Calculated properties

Compound	Theory	Activation barrier from the adsorbed reactant [eV]
*CH3C(O)2CHC(CH)O → *CH3C(O)2CHC(C)O + *H over Ir(100)	RPBE//rev-vdW-DF2	0.90